Relaxed structures from a DFT study of a Ga vacancy near the interface of Si3N4 on the polar faces of Al0.25Ga0.75N

They can include metastable forms and reference structures, such as a clean host or a free molecule. Learned potentials proposed many of the starting structures, and made any amorphous part.

A periodic cell (Al20Ga54H21N146Si50, charge -2, net moment 1 μB), relaxed in r2SCAN:
291
Lattice="11.4786 0 0 -0.4415 11.4701 0 -0.3003 -0.2072 23.7841" pbc="T T T"
H 7.26 10.333 0.005
N 10.199 1.198 0.464
N 0.044 6.627 0.53
N 9.175 4.404 0.67
N 6.99 1.978 0.764
N 3.833 2.712 0.828
N 0.752 3.519 0.829
N 6.091 5.022 0.761
N 2.128 8.896 0.818
N 10.563 9.679 0.798
N 4.305 11.078 0.769
N 1.638 0.414 0.912
N 3.106 5.8 0.911
N 8.303 7.367 0.901
N 5.24 8.037 0.888
N 7.467 10.424 0.988
Ga 8.738 2.497 1.246
Al 0.41 1.674 1.347
Ga 10.141 7.857 1.324
Al 9.251 10.964 1.305
Ga 6.536 0.279 1.426
Ga 3.356 0.89 1.436
Ga 5.69 3.184 1.401
Ga 10.952 4.867 1.397
Ga 7.837 5.569 1.442
Al 4.762 6.266 1.443
Ga 1.799 7.045 1.365
Al 0.842 10.187 1.398
Ga 2.583 4.1 1.455
Ga 6.984 8.631 1.522
Ga 3.901 9.328 1.488
N 8.79 2.515 3.242
N 9.229 10.936 3.212
N 0.363 1.755 3.25
N 10.966 4.84 3.298
N 1.743 7.109 3.344
N 10.105 7.838 3.269
N 0.867 10.075 3.297
N 6.525 0.208 3.363
N 3.493 0.953 3.371
N 5.664 3.318 3.35
N 2.579 4.058 3.394
N 7.825 5.541 3.353
N 4.824 6.326 3.358
N 6.942 8.612 3.421
N 3.9 9.32 3.404
Ga 1.685 0.442 3.928
Ga 10.104 1.241 3.933
Ga 7 2.011 3.944
Al 3.043 5.83 3.934
Ga 10.557 9.644 3.927
Ga 3.903 2.75 3.995
Ga 0.807 3.515 3.971
Ga 9.205 4.287 3.958
Al 6.089 5.056 3.976
Ga -0.026 6.606 3.984
Ga 8.329 7.343 3.964
Al 5.216 8.078 4.012
Al 2.138 8.854 3.994
Ga 7.454 10.428 3.96
Ga 4.341 11.141 4.042
N 3.004 5.843 5.846
N 1.695 0.469 5.868
N 10.105 1.231 5.871
N 6.994 1.955 5.904
N 3.9 2.749 5.927
N 0.779 3.546 5.915
N 9.258 4.302 5.898
N 6.108 5.04 5.853
N -0.012 6.55 5.906
N 8.319 7.357 5.872
N 5.19 8.129 5.883
N 2.172 8.841 5.871
N 10.545 9.644 5.857
N 7.419 10.448 5.896
N 4.368 11.128 5.984
Al 6.553 0.204 6.54
Ga 8.776 2.495 6.524
Ga 5.673 3.259 6.543
Ga 2.574 4.053 6.532
Al 10.992 4.815 6.535
Ga 7.879 5.568 6.51
Ga 4.777 6.323 6.525
Al 1.72 7.103 6.496
Ga 10.11 7.863 6.547
Ga 6.981 8.636 6.506
Al 3.883 9.36 6.541
Ga 9.232 10.896 6.507
Ga 3.442 0.959 6.585
Ga 0.394 1.733 6.562
Ga 0.835 10.143 6.609
N 6.533 0.213 8.439
N 11.013 4.778 8.424
N 7.808 5.531 8.434
N 1.729 7.103 8.379
N 10.047 7.753 8.386
N 6.946 8.612 8.444
N 3.95 9.318 8.421
N 9.053 11.069 8.396
N 3.45 1.041 8.538
N 0.44 1.71 8.527
N 8.772 2.505 8.459
N 5.643 3.285 8.496
N 2.625 4.019 8.488
N 4.829 6.314 8.479
N 1.018 10.261 8.456
Ga 9.213 4.329 9.025
Ga -0.065 6.662 9.022
Ga 8.351 7.364 9.014
Al 5.23 8.09 9.037
Ga 10.134 1.24 9.131
Ga 6.995 1.992 9.093
Al 3.912 2.774 9.11
Ga 0.851 3.525 9.132
Al 6.11 5.034 9.054
Ga 3.01 5.838 9.092
Ga 2.104 8.897 9.11
Ga 7.419 10.376 9.101
Ga 4.294 11.129 9.058
Al 1.725 0.429 9.168
N 6.137 5.02 10.947
N 8.358 7.402 10.933
N 5.221 8.099 10.927
N 3.92 2.792 11.017
N 9.199 4.324 10.954
N 2.967 5.862 11.045
N -0.016 6.676 10.954
N 4.276 11.062 11.011
N 1.725 0.499 11.122
N 10.087 1.324 11.061
N 7.048 1.987 11.068
N 0.825 3.52 11.133
N 2.181 8.831 11.095
N 7.45 10.419 11.051
Ga 10.971 4.905 11.509
N 10.579 9.828 11.537
Ga 6.488 0.164 11.587
Al 8.799 2.587 11.581
Ga 5.692 3.252 11.633
Ga 7.879 5.645 11.575
Ga 4.788 6.287 11.554
Ga 10.124 8.006 11.58
Ga 7.002 8.606 11.571
Al 3.924 9.276 11.603
Ga 3.508 0.99 11.682
Al 0.368 1.728 11.659
Al 1.664 7.105 11.673
Ga 9.187 11.021 11.741
Ga 2.601 4.081 11.777
Ga 0.913 10.147 11.863
H 0.239 1.574 13.242
H 3.92 1.198 13.32
N 6.085 -0.032 13.414
N 8.929 2.943 13.396
N 10.797 5.185 13.452
N 8.055 5.754 13.504
N 4.997 6.113 13.459
N 9.984 7.765 13.507
N 6.983 8.274 13.463
N 1.398 7.156 13.561
N 4.068 8.685 13.569
N 5.573 3.165 13.713
N 2.947 4.269 13.664
N 8.983 0.033 13.842
H -0.016 4.51 13.85
Si 9.144 4.562 13.928
H 4.27 9.625 13.949
N 1.64 9.848 13.861
H 6.541 3.396 13.959
Si 8.399 7.397 14.002
Si 5.491 7.618 14.042
Si -0.215 6.83 14.109
Si 4.555 4.655 14.201
H 0.435 2.65 14.293
Si 2.391 8.348 14.324
H 9.295 10.984 14.333
Si 5.511 1.318 14.377
Si 6.932 11.203 14.498
Si 8.794 1.723 14.577
N 0.549 3.374 15.022
N 7.191 1.401 15.133
Si 2.168 3.889 15.121
Si 0.903 10.596 15.121
N 1.507 0.804 15.386
N 10.671 10.634 15.545
N 9.201 4.326 15.603
N 3.364 2.724 15.711
N 8.46 7.849 15.722
N 4.625 0.434 15.771
N 10.066 1.835 15.786
N 5.686 7.646 15.763
N 6.574 10.176 15.796
N 4.707 4.825 15.943
N -0.378 6.783 15.877
Si 10.606 3.452 16.027
N 2.806 8.034 16.028
Si -0.124 0.801 16.126
Si 3.007 1.163 16.148
H 9.054 5.129 16.198
N 1.95 5.24 16.258
Si 7.033 8.586 16.288
Si 9.808 7.581 16.743
Si 4.537 3.332 16.83
Si 4.372 7.921 16.756
N 1.288 10.034 16.781
Si 5.251 10.856 16.77
H 6.392 2.029 16.888
Si 0.498 5.745 17.005
Si 3.448 5.385 17.052
Si -0.365 10.199 17.16
N 4.247 9.564 17.407
N 11.066 4.202 17.473
Si 2.51 9.156 17.456
N 5.693 2.349 17.571
H 6.81 6.043 17.691
N 2.584 1.346 17.799
N 10.304 8.911 17.8
N -0.158 0.316 17.867
N 9.399 6.434 17.946
N 6.855 0.115 18.032
N 4.062 6.688 17.959
N 7.084 8.761 18.009
N 3.499 3.996 18.056
H 2.006 0.619 18.192
H 8.76 2.13 18.466
N 0.608 6.735 18.451
Si 7.928 5.99 18.644
Si 7.37 10.352 18.731
Si 2.665 2.73 18.79
Si 10.057 3.881 18.905
Si 5.924 1.272 18.998
N 9.629 2.2 18.992
N 8.35 4.425 19.193
Si 10.567 6.506 19.225
N 2.109 8.837 19.2
Si 10.354 0.68 19.278
N 8.974 10.663 19.369
Si 10.11 9.29 19.497
Si 6.499 8.121 19.569
Si 4.273 6.272 19.675
N 4.977 -0.059 19.809
N 1.285 3.023 19.817
Si 1.605 7.259 19.799
N 10.921 4.971 19.936
N 3.791 2.308 19.994
N 5.425 4.9 20.019
N 2.565 5.851 20.135
N 7.497 6.858 20.101
N 4.894 7.918 20.131
N 6.391 2.475 20.222
N 9.903 7.765 20.176
N 6.635 9.751 20.172
Si 7.106 4.042 20.29
N 2.139 0.312 20.369
Si 1.717 10.056 20.437
Si 1.117 4.647 20.466
N -0.029 9.883 20.458
Si 3.771 0.743 20.649
Si 4.889 3.368 20.608
Si 4.781 9.737 20.654
Si 1.124 1.592 20.905
N 10.984 0.931 20.998
H -0.388 10.7 20.969
Si 8.694 7.369 21.32
N 0.707 7.364 21.42
H 0.167 8.228 21.378
N 3.139 9.874 21.531
Si 7.26 10.092 21.767
N 8.365 0.281 22.012
N 7.348 4.314 22.029
N 0.771 4.825 22.179
N 9.544 6.025 22.212
N 8.206 8.745 22.168
N 4.072 0.94 22.327
N 4.509 3.645 22.265
N 5.531 10.149 22.257
H 7.566 0.818 22.371
Si 9.806 1.254 22.376
N 1.668 2.296 22.388
N 10.108 3.034 22.371
H 5.478 6.134 22.387
Si -0.163 6.238 22.503
Si 8.957 4.4 22.685
Si 5.766 4.745 22.796
Si 4.05 10.828 22.81
Si 3.423 2.411 22.895
Si 0.371 3.347 22.894
H 1.907 8.667 23.581
H 10.209 9.449 23.559
H 7.946 7.311 23.675
H 4.962 7.885 23.652

A periodic cell (Al20Ga54H21N146Si50, charge -1), relaxed in r2SCAN:
291
Lattice="11.4786 0 0 -0.4415 11.4701 0 -0.3003 -0.2072 23.7841" pbc="T T T"
H 7.285 10.261 0.019
N 10.194 1.178 0.471
N 0.037 6.61 0.54
N 9.17 4.391 0.682
N 6.988 1.949 0.769
N 3.831 2.691 0.838
N 0.748 3.502 0.837
N 6.093 5 0.78
N 2.119 8.868 0.844
N 10.557 9.651 0.823
N 4.299 11.055 0.769
N 1.631 0.385 0.922
N 3.096 5.776 0.938
N 8.303 7.343 0.925
N 5.242 8.013 0.914
N 7.467 10.388 1.004
Ga 8.734 2.47 1.254
Al 9.248 10.936 1.328
Ga 6.536 0.246 1.43
Ga 3.349 0.864 1.444
Al 0.405 1.649 1.355
Ga 5.69 3.153 1.41
Ga 10.949 4.847 1.416
Ga 1.785 7.017 1.391
Ga 10.138 7.832 1.357
Al 0.832 10.16 1.422
Ga 2.579 4.07 1.47
Ga 7.836 5.548 1.471
Al 4.756 6.24 1.46
Ga 3.897 9.304 1.497
Ga 6.986 8.598 1.562
N 9.224 10.892 3.237
N 0.352 1.711 3.261
N 8.783 2.468 3.251
N 10.96 4.806 3.326
N 10.097 7.8 3.307
N 0.848 10.036 3.323
N 6.518 0.165 3.369
N 3.48 0.91 3.382
N 5.657 3.272 3.362
N 2.572 4.01 3.407
N 7.822 5.508 3.388
N 4.815 6.284 3.373
N 1.722 7.065 3.379
N 3.89 9.28 3.415
N 6.945 8.565 3.463
Ga 1.672 0.399 3.947
Al 3.032 5.782 3.939
Ga 10.095 1.193 3.96
Ga 6.993 1.964 3.957
Ga 3.895 2.702 4.006
Ga 0.8 3.463 3.977
Ga 9.196 4.233 3.966
Al 6.077 5.009 3.981
Ga -0.048 6.572 4.034
Ga 8.338 7.305 4.022
Al 5.205 8.036 4.021
Al 2.125 8.816 4.008
Ga 10.541 9.603 3.978
Ga 7.451 10.395 3.988
Ga 4.334 11.101 4.051
N 1.675 0.406 5.895
N 10.092 1.169 5.895
N 6.981 1.899 5.923
N 3.884 2.685 5.944
N 0.772 3.474 5.923
N 9.243 4.228 5.907
N 6.091 4.978 5.858
N 2.993 5.776 5.852
N 5.171 8.072 5.893
N 2.156 8.79 5.887
N 10.523 9.588 5.914
N 7.402 10.404 5.917
N -0.047 6.507 5.985
N 8.339 7.309 5.96
N 4.349 11.076 5.997
Ga 2.558 3.986 6.538
Al 10.976 4.725 6.52
Ga 7.864 5.485 6.49
Ga 4.767 6.262 6.52
Al 1.725 7.046 6.488
Ga 6.956 8.604 6.502
Al 3.866 9.309 6.542
Al 6.533 0.149 6.561
Ga 3.418 0.896 6.603
Ga 0.368 1.661 6.592
Ga 8.765 2.418 6.554
Ga 5.656 3.194 6.553
Ga 0.811 10.086 6.638
Ga 9.204 10.853 6.624
Ga 10.115 7.859 6.68
N 11.001 4.642 8.406
N 7.782 5.423 8.416
N 1.76 7.02 8.368
N 6.906 8.571 8.437
N 3.922 9.257 8.426
N 6.483 0.154 8.463
N 8.756 2.435 8.498
N 5.608 3.207 8.515
N 2.599 3.936 8.502
N 4.828 6.242 8.479
N 0.952 10.14 8.502
N 9.115 10.893 8.486
N 3.39 0.953 8.569
N 0.4 1.605 8.571
N 10.057 7.659 8.619
Ga 0.022 6.435 8.936
Ga 8.208 7.24 8.922
Ga 9.196 4.235 9.022
Al 5.199 8.031 9.014
Ga 10.072 1.07 9.149
Ga 6.979 1.922 9.098
Al 3.878 2.682 9.118
Ga 0.836 3.398 9.146
Al 6.085 4.946 9.055
Ga 3.027 5.746 9.084
Ga 2.099 8.824 9.101
Ga 7.451 10.362 9.078
Ga 4.268 11.069 9.064
Al 1.667 0.31 9.193
Ga 10.123 7.936 10.728
N 8.285 7.342 10.849
N 0.033 6.573 10.88
N 5.187 8.035 10.906
N 3.881 2.696 11.029
N 9.207 4.269 10.956
N 6.137 4.954 10.959
N 2.977 5.784 11.039
N 4.246 11 11.028
N 10.056 1.157 11.14
N 7.038 1.938 11.088
N 2.157 8.766 11.103
N 7.426 10.371 11.071
N 1.622 0.32 11.185
N 0.803 3.425 11.167
Ga 10.974 4.844 11.506
Ga 4.79 6.23 11.55
Ga 6.957 8.566 11.497
Ga 6.452 0.125 11.589
Al 8.792 2.529 11.594
Ga 5.661 3.183 11.627
Ga 7.886 5.605 11.551
Al 1.687 7.031 11.639
Al 3.911 9.22 11.583
Ga 3.448 0.893 11.722
Al 0.327 1.63 11.704
Ga 2.594 4.008 11.782
Ga 9.06 10.927 11.948
Ga 0.942 9.99 12.042
N 10.4 9.251 12.199
H 3.801 1.136 13.322
H 0.208 1.522 13.293
N 10.086 8.173 13.327
N 6.082 0.023 13.433
N 8.931 3.019 13.397
N 10.804 5.335 13.425
N 6.967 8.368 13.409
N 8.197 5.936 13.452
N 5.05 6.117 13.454
N 1.446 7.2 13.518
N 4.086 8.696 13.557
N 5.556 3.16 13.721
N 2.957 4.303 13.652
N 8.994 0.044 13.879
H 6.534 3.384 13.939
H 0.022 4.718 13.879
Si 9.178 4.663 13.916
Si 8.437 7.607 13.881
H 4.307 9.643 13.914
N 1.643 9.85 13.903
Si -0.176 7.001 14.006
Si 5.517 7.636 14.027
H 0.416 2.717 14.239
Si 4.56 4.674 14.205
Si 2.441 8.36 14.333
Si 5.53 1.36 14.416
H 9.295 11.035 14.442
Si 6.925 11.248 14.515
Si 8.798 1.796 14.589
N 0.535 3.447 14.959
N 7.212 1.447 15.147
Si 2.166 3.928 15.103
Si 0.919 10.638 15.154
N 1.519 0.845 15.392
N 10.685 10.678 15.549
N 9.206 4.394 15.58
N 8.513 7.986 15.623
N 3.356 2.766 15.71
N 5.718 7.68 15.746
N 4.632 0.478 15.783
N 10.081 1.886 15.777
N -0.385 6.898 15.785
N 6.569 10.219 15.797
N 4.705 4.86 15.941
Si 10.612 3.509 15.995
N 2.83 8.059 16.02
Si -0.112 0.849 16.136
Si 3.015 1.208 16.158
H 9.074 5.186 16.195
N 1.946 5.292 16.224
Si 7.056 8.637 16.265
Si 9.812 7.662 16.702
Si 4.53 3.372 16.838
Si 4.4 7.946 16.751
N 1.303 10.062 16.79
Si 5.254 10.891 16.787
H 6.4 2.085 16.907
Si 0.49 5.817 16.947
Si 3.435 5.422 17.044
Si -0.353 10.246 17.175
N 11.07 4.264 17.433
N 4.258 9.587 17.402
Si 2.523 9.176 17.464
N 5.686 2.389 17.577
H 6.808 6.071 17.659
N 2.593 1.381 17.803
N 10.302 8.959 17.791
N -0.148 0.362 17.867
N 9.393 6.487 17.882
N 4.067 6.718 17.948
N 6.855 0.149 18.031
N 3.479 4.034 18.05
N 7.11 8.789 17.987
H 2.049 0.639 18.215
N 0.602 6.79 18.4
H 8.74 2.174 18.519
Si 7.931 6.024 18.608
Si 7.376 10.385 18.726
Si 2.666 2.763 18.799
Si 10.065 3.92 18.88
Si 5.919 1.304 19.005
N 9.647 2.242 18.975
N 8.355 4.463 19.167
Si 10.563 6.546 19.179
N 2.112 8.858 19.194
Si 10.359 0.718 19.282
N 8.977 10.701 19.36
Si 10.105 9.32 19.497
Si 6.506 8.144 19.554
Si 4.273 6.295 19.669
N 4.978 -0.037 19.802
N 1.281 3.044 19.818
Si 1.595 7.282 19.783
N 10.928 5.016 19.901
N 3.8 2.331 19.991
N 5.419 4.923 20.018
N 2.554 5.876 20.113
N 7.501 6.875 20.073
N 9.895 7.785 20.149
N 4.9 7.94 20.114
N 6.403 2.508 20.218
N 6.64 9.771 20.157
Si 7.11 4.083 20.281
N 2.142 0.331 20.362
Si 1.719 10.075 20.437
Si 1.111 4.67 20.462
N -0.029 9.903 20.45
Si 3.774 0.762 20.649
Si 4.897 3.389 20.619
Si 4.782 9.753 20.648
Si 1.125 1.609 20.908
N 10.986 0.947 20.997
H -0.385 10.721 20.963
Si 8.695 7.378 21.309
N 0.695 7.373 21.407
H 0.154 8.237 21.372
N 3.14 9.885 21.521
Si 7.258 10.104 21.764
N 8.363 0.29 22.01
N 7.35 4.335 22.027
N 0.761 4.83 22.173
N 9.542 6.033 22.207
N 8.205 8.753 22.154
N 5.531 10.156 22.248
N 4.075 0.943 22.327
N 4.513 3.649 22.276
H 7.566 0.821 22.386
Si 9.804 1.255 22.387
N 1.672 2.304 22.391
N 10.107 3.037 22.379
H 5.475 6.135 22.415
Si -0.17 6.243 22.505
Si 8.956 4.404 22.695
Si 5.77 4.743 22.816
Si 4.048 10.826 22.81
Si 3.426 2.41 22.904
Si 0.37 3.35 22.901
H 1.889 8.636 23.607
H 10.201 9.416 23.583
H 7.948 7.277 23.697
H 4.977 7.859 23.678

A periodic cell (Al20Ga54H21N146Si50, charge -1), relaxed in r2SCAN:
291
Lattice="11.4786 0 0 -0.4415 11.4701 0 -0.3003 -0.2072 23.7841" pbc="T T T"
H 7.236 10.314 0
N 10.192 1.198 0.458
N 0.035 6.625 0.539
N 9.169 4.405 0.672
N 6.978 1.978 0.762
N 3.823 2.713 0.828
N 0.746 3.523 0.828
N 6.087 5.025 0.765
N 2.115 8.893 0.824
N 10.554 9.674 0.796
N 4.293 11.075 0.766
N 1.631 0.406 0.906
N 3.098 5.802 0.922
N 8.299 7.363 0.913
N 5.232 8.037 0.889
N 7.454 10.419 0.98
Ga 8.728 2.498 1.227
Al 0.41 1.675 1.328
Ga 10.135 7.858 1.333
Al 9.239 10.958 1.286
Ga 6.523 0.275 1.408
Ga 3.347 0.889 1.426
Ga 5.678 3.186 1.391
Ga 10.943 4.865 1.401
Ga 7.832 5.564 1.448
Al 4.755 6.266 1.443
Ga 1.788 7.044 1.367
Al 0.828 10.184 1.399
Ga 2.575 4.099 1.452
Ga 6.974 8.627 1.52
Ga 3.889 9.324 1.482
N 0.371 1.761 3.229
N 8.774 2.514 3.228
N 9.213 10.931 3.198
N 6.505 0.201 3.346
N 5.651 3.319 3.344
N 10.95 4.836 3.311
N 10.095 7.846 3.286
N 0.843 10.075 3.307
N 3.48 0.954 3.364
N 2.573 4.059 3.396
N 7.822 5.535 3.367
N 4.818 6.325 3.361
N 1.73 7.106 3.351
N 6.931 8.608 3.422
N 3.882 9.313 3.401
Ga 1.676 0.441 3.918
Ga 10.108 1.243 3.868
Ga 6.978 2.002 3.911
Al 3.035 5.83 3.927
Ga 10.534 9.656 3.947
Ga 7.435 10.43 3.939
Ga 3.893 2.748 3.986
Ga 0.804 3.515 3.961
Ga 9.193 4.271 3.961
Al 6.079 5.053 3.971
Ga -0.038 6.607 3.985
Ga 8.319 7.343 3.963
Al 5.203 8.078 4.008
Al 2.119 8.853 3.992
Ga 4.32 11.135 4.023
N 10.139 1.246 5.785
N 3.001 5.845 5.847
N 1.687 0.467 5.865
N 6.966 1.936 5.874
N 3.895 2.746 5.926
N 0.784 3.548 5.915
N 9.241 4.259 5.94
N 6.103 5.036 5.854
N -0.031 6.547 5.913
N 8.309 7.352 5.88
N 5.181 8.13 5.885
N 2.143 8.84 5.874
N 10.497 9.678 5.905
N 7.39 10.458 5.88
N 4.331 11.115 5.964
Al 6.497 0.192 6.522
Ga 0.398 1.736 6.536
Ga 8.767 2.414 6.45
Ga 5.672 3.25 6.524
Ga 2.58 4.056 6.525
Al 10.991 4.802 6.521
Ga 7.87 5.559 6.49
Ga 4.775 6.323 6.52
Al 1.71 7.099 6.487
Ga 6.973 8.647 6.486
Al 3.858 9.353 6.534
Ga 9.177 10.986 6.469
Ga 3.431 0.956 6.577
Ga 10.096 7.869 6.55
Ga 0.817 10.152 6.621
N 9.174 0.143 8.29
N 8.731 1.756 8.308
N 6.379 0.168 8.422
N 11.047 4.76 8.418
N 7.807 5.527 8.426
N 1.739 7.096 8.374
N 10.052 7.735 8.392
N 6.965 8.671 8.437
N 3.924 9.29 8.416
N 3.44 1.047 8.534
N 0.507 1.723 8.518
N 5.677 3.267 8.489
N 2.653 4.028 8.488
N 4.856 6.314 8.479
N 0.998 10.261 8.475
Ga -0.028 6.706 9.032
Ga 8.349 7.442 9.023
Al 5.235 8.101 9.031
Ga 6.92 1.885 9.091
Al 3.926 2.766 9.109
Ga 9.311 4.647 9.103
Al 6.114 5.016 9.062
Ga 3.032 5.846 9.093
Ga 2.095 8.896 9.112
Ga 7.337 10.475 9.086
Ga 4.22 11.096 9.069
Al 1.761 0.422 9.177
Ga 0.901 3.527 9.153
Ga 10.359 1.196 9.288
N 9.215 4.322 10.944
N 8.359 7.402 10.934
N 5.229 8.104 10.921
N 3.935 2.789 11.014
N 6.146 5.013 10.95
N 2.979 5.866 11.045
N -0.01 6.669 10.96
N 7.46 10.437 11.035
N 4.267 11.053 11.023
N 1.733 0.5 11.131
N 10.132 1.328 11.145
N 7.06 1.979 11.052
N 0.849 3.517 11.149
N 2.179 8.827 11.097
Ga 11.011 4.9 11.547
N 10.579 9.834 11.514
Ga 6.478 0.157 11.598
Al 8.801 2.581 11.58
Ga 5.702 3.246 11.641
Ga 7.86 5.659 11.601
Ga 4.798 6.293 11.558
Ga 10.131 8.01 11.589
Ga 7.004 8.62 11.568
Al 3.921 9.269 11.611
Ga 3.515 0.988 11.709
Al 0.421 1.735 11.731
Al 1.674 7.104 11.684
Ga 2.632 4.086 11.788
Ga 9.183 11.011 11.805
Ga 0.916 10.142 11.878
H 3.892 1.2 13.323
H 0.301 1.576 13.301
N 6.095 -0.013 13.422
N 8.927 2.954 13.387
N 10.801 5.186 13.464
N 8.063 5.762 13.509
N 5.015 6.117 13.458
N 9.99 7.77 13.507
N 6.99 8.283 13.456
N 1.402 7.158 13.565
N 4.072 8.688 13.568
N 5.585 3.166 13.716
N 2.96 4.28 13.669
N 8.998 0.031 13.842
H -0.017 4.514 13.884
Si 9.146 4.567 13.94
N 1.639 9.849 13.861
H 6.553 3.399 13.962
Si 8.405 7.412 14.009
Si 5.497 7.626 14.046
H 4.271 9.627 13.951
Si -0.209 6.839 14.121
Si 4.567 4.663 14.211
H 0.452 2.658 14.31
Si 2.395 8.351 14.331
Si 5.535 1.332 14.404
H 9.306 10.993 14.36
Si 6.943 11.208 14.507
Si 8.806 1.735 14.579
N 0.558 3.392 15.029
N 7.212 1.408 15.142
Si 2.179 3.902 15.13
Si 0.909 10.601 15.126
N 1.517 0.809 15.39
N 10.676 10.642 15.543
N 9.204 4.325 15.61
N 3.374 2.733 15.712
N 8.464 7.856 15.723
N 4.638 0.448 15.775
N 10.082 1.843 15.776
N 5.691 7.656 15.762
N 6.581 10.182 15.799
N 4.715 4.834 15.948
N -0.377 6.788 15.881
Si 10.616 3.459 16.038
N 2.811 8.04 16.028
Si -0.113 0.807 16.133
Si 3.016 1.174 16.153
H 9.046 5.122 16.211
N 1.957 5.253 16.261
Si 7.037 8.593 16.296
Si 4.543 3.342 16.839
Si 9.809 7.585 16.75
Si 4.377 7.929 16.759
N 1.289 10.034 16.78
Si 5.258 10.863 16.78
H 6.405 2.043 16.904
Si 0.504 5.752 17.013
Si 3.454 5.395 17.058
Si -0.365 10.203 17.162
N 4.248 9.572 17.406
N 11.071 4.211 17.48
Si 2.511 9.162 17.462
N 5.699 2.359 17.579
H 6.811 6.047 17.693
N 2.59 1.355 17.801
N 10.302 8.917 17.801
N -0.156 0.321 17.866
N 9.398 6.438 17.948
N 6.857 0.122 18.035
N 4.068 6.697 17.962
N 7.085 8.767 18.013
N 3.501 4.004 18.058
H 2.021 0.624 18.199
H 8.748 2.14 18.49
N 0.607 6.744 18.455
Si 7.927 5.995 18.649
Si 7.371 10.359 18.736
Si 2.667 2.739 18.794
Si 10.057 3.888 18.913
Si 5.923 1.278 19.006
N 9.632 2.207 18.988
N 8.35 4.43 19.198
Si 10.566 6.513 19.23
N 2.11 8.844 19.202
Si 10.354 0.686 19.278
N 8.975 10.669 19.368
Si 10.11 9.296 19.5
Si 6.499 8.127 19.574
Si 4.275 6.279 19.681
N 4.976 -0.054 19.81
N 1.286 3.031 19.819
Si 1.605 7.267 19.805
N 10.921 4.979 19.941
N 3.793 2.314 19.995
N 5.424 4.906 20.024
N 2.565 5.859 20.137
N 7.496 6.864 20.104
N 4.893 7.925 20.134
N 6.392 2.481 20.23
N 9.901 7.772 20.178
N 6.634 9.757 20.174
Si 7.105 4.048 20.294
N 2.138 0.319 20.367
Si 1.716 10.063 20.438
Si 1.119 4.655 20.47
N -0.03 9.889 20.458
Si 3.769 0.749 20.649
Si 4.889 3.374 20.613
Si 4.779 9.742 20.656
Si 1.122 1.598 20.905
N 10.983 0.937 20.997
H -0.389 10.705 20.97
Si 8.692 7.376 21.324
N 0.705 7.371 21.426
H 0.165 8.236 21.383
N 3.136 9.879 21.531
Si 7.258 10.099 21.769
N 8.361 0.289 22.005
N 7.345 4.322 22.033
N 0.771 4.832 22.183
N 9.541 6.032 22.217
N 8.203 8.752 22.173
H 7.558 0.831 22.348
N 4.068 0.945 22.328
N 4.506 3.651 22.27
N 5.528 10.155 22.259
Si 9.802 1.26 22.369
N 1.662 2.301 22.39
N 10.104 3.04 22.37
H 5.475 6.143 22.394
Si -0.167 6.243 22.506
Si 8.954 4.407 22.685
Si 5.763 4.752 22.798
Si 4.043 10.83 22.806
Si 3.417 2.416 22.893
Si 0.365 3.354 22.892
H 1.888 8.666 23.586
H 10.204 9.435 23.557
H 7.947 7.302 23.685
H 4.954 7.882 23.652
